Simulation summary

TaAl2 (Pnma), v_{Al}^{0} (site 1 of 2), periodic cell with 24 atoms by DFT-r2SCAN => mean outward shift of the defect site's first shell of neighbours -0.058 Å, largest shift of a host atom 0.254 Å
ZrMo2O8 (C2/m), W_{Mo}, 1 out of 8 by r2SCAN+rVV10 => mean distance from the doped site to its 4 nearest neighbours 1.786 Å, change in volume per atom 6.278 %